[DFT-LDA] barium-doped ZrO2, monoclinic P21/c polymorph, 3.12% cation-site substitution, 1.56% of O sites vacant as compensation, εxx = εyy = +1% referred to the polar phase's (001) plane, this phase's own lowest-energy orientation, one SQS realization, Zr31BaO63 (remark: not checked against measurements): energy relative to the polar Pca21 film = -26.7 meV per formula unit
[RPA@PBEsol//r2SCAN+rVV10] initially clean α-Al2O3(0001) slab in which 2.9 oxygen atoms per nm² have each been exchanged for 2 Cl, reaction O(surface) + 2 HCl(g) → 2 Cl(surface) + H2O(g), surface area of 1.37 nm² per cell (remark: not checked against measurements): mean reaction energy (from zero up to this coverage) = -1.31 eV
[rev-vdW-DF2//r2SCAN+rVV10] otherwise bare Si(001)-(2×1), reaction GaCl2* → GaCl* + Cl* (decomposition of an adsorbed fragment; the group's Cl moves to a surface Si atom that is three or more bonds from its site, and its Ga atom bonds to a surface Si atom that is two bonds from its site) at the two atoms of one dimer (Si-GaCl2 and Si-Cl), A = 2.36 nm² per surface cell (remark: not checked against measurements; the reference surface isn't in its lowest form): reaction energy (to the product, at the best site found) = -1.02 eV
[r2SCAN meta-GGA] C6Li (P6/mmm): lattice constant a = 4.305 Å, lattice constant c = 3.682 Å; vs expt.: a = 4.305, c = 3.706 Å (first-stage graphite intercalation compound)
[PBE0-D3(BJ)//ωB97X-D3(BJ)] gaseous ReCl3, name: rhenium trichloride: electronic energy of the triplet relative to the quintet = 0.28 eV
[r2SCAN-D4//PBE0-D3(BJ)] gas-phase reaction ZrCp(NMe2)3 → ZrCpH(NMe2)2 + MeN=CH2 (remark: not checked against measurements): reaction enthalpy at 298 K = 183.7 kJ/mol
[HSE06 on r2SCAN+rVV10 geometries] Be in place of Al at the 180° domain wall on (10-10) in wurtzite AlN, the zigzag inversion boundary IDB*, charge -1, one defect per 93 Å² of wall, wall moving held flat (remark: not checked against measurements; uncorrected for its images' field, which can attract the wall): barrier for the wall to step through the defect (easier direction) = 2.735 eV, barrier for the wall to step through the defect (harder direction) = 2.927 eV, highest overall climb for the wall to pass the defect (easier direction) = 3.227 eV, highest overall climb for the wall to pass the defect (harder direction) = 3.227 eV
[r2SCAN+rVV10 on rev-vdW-DF2 geometries] α-cristobalite SiO2(101) surface with 4.9 single silanol groups per nm², ordered monolayer of the silanetriol C6H3F5O3Si (O-H* + R-Si(OH)3 → O-Si(OH)2R* + H2O, R = pentafluorophenyl), surface density 2.45 molecules per nm², 1 in each cell (remark: not checked against measurements; the silanes aren't cross-linked): reaction energy per molecule (from the uncoated surface and the gas, negative if favourable) = -1.15 eV
[r2SCAN meta-GGA] wurtzite GaN with Mg on 25% of the cation sites and Ti on 25% of the cation sites, stress-free, one quasi-random Ga24Mg12Ti12N48 cell, uniform polarization reversal through the layered hexagonal structure (remark: not checked against measurements): switching barrier = 157.5 meV per formula unit, energy of the reversed state relative to the start, with the dopants left in place = 16.6 meV per formula unit, spontaneous polarization (half the charge switched along c) = 118.6 μC/cm²
[PBEsol + defect scattering theory] titanium monosilicide (TiSi) (Pnma), nickel substituting for titanium (Ni_Ti) (remark: not checked against measurements; only the initial slope, as a whole at.% may add far less): residual resistivity in the dilute limit (averaged over directions) = 151 μΩ cm per at.%
[rev-vdW-DF2//r2SCAN+rVV10] pristine Cu(111), reaction AlMe2(OiPr) → C5H12AlO* + H* (by C-H scission; AlMe2(OiPr) = isopropoxodimethylaluminium) at a full inhibitor layer of acetic acid (bound by AcOH → C2H3O2* + ½ H2; 6.7 per nm²), A = 1.48 nm² per cell (remark: not checked against measurements; the inhibitors move aside, over an unknown barrier): transition-state energy (relative to the separated reactants) = 1.40 eV, activation barrier (from the adsorbed state) = 1.82 eV, shift of the transition-state energy by the inhibitor (inhibited less uninhibited surface, each at its best site) = 1.75 eV, reaction energy (from the separated reactants to the adsorbed products) = 0.71 eV
[B3LYP-D4/C-PCM with no outer waters] C9H6NO⁻ anion in water, singlet; ligand, in any protonation state: 8-hydroxyquinolinate: zero-point energy = 333.5 kJ/mol
[r2SCAN-D4//ωB97X-D3(BJ)] dissociative electron capture by gaseous TiOCl2 to give TiOCl + Cl⁻ (remark: not checked against measurements): thermochemical threshold energy at 0 K = 1.20 eV
[PBE0-D3(BJ)/SMD//B3LYP-D4] aqueous TaO(OH)2-OTaO(OH)2 + H3PO4 reaction (Ta–O cleavage, Ta2O5 cluster model), extra explicit waters: 3, etchant: 1 M, path: new group binds to the metal first (remark: this method missed its lab check; includes the metal's uptake of water; the metal may hold too few waters; forms with a further bridge, which can be much lower, were left out): Gibbs energy of the reactant complex relative to the separated reactants (25 °C) = -64.9 kJ/mol, Gibbs energy of the first transition state relative to the separated reactants (Ta-O forms, 25 °C) = -50.9 kJ/mol, Gibbs energy of the first intermediate relative to the separated reactants (with the bond whole and a new group other than water on the metal, 25 °C) = -82.3 kJ/mol, Gibbs energy of the second transition state relative to the separated reactants (2 H transfers, 25 °C) = -59.4 kJ/mol, Gibbs energy of the second intermediate relative to the separated reactants (with the bond whole and a new group other than water on the metal, 25 °C) = -79.2 kJ/mol, Gibbs energy of the third transition state relative to the separated reactants (Ta-O breaks, 25 °C) = -41.1 kJ/mol
[r2SCAN+rVV10] tetragonal BaTiO3(001) thin film (space group P4mm) with aluminum (001) top and bottom electrodes shorted together, 17 cation planes thick, ending in BaO, fcc Al strained to fit the film, abrupt single-domain model (remark: not checked against measurements; an electrode reconstructed; carriers spilled into the film in r2SCAN+rVV10, so barriers and fields reflect a pinned band edge, not the interface): out-of-plane zero-field polarization of the structure in the film's middle = 8.9 μC/cm²
[HSE06 hybrid DFT] amorphous-SiO2/β-Ga2O3(001) stack, Ga atom (bonded to 6 O at 1.89 to 2.12 Å; 1.9 Å into the β-Ga2O3 from the interface) in a stack (remark: one small model of the interface): intrinsic-atomic-orbital (IAO) charge of Ga (ground state) = 1.13 e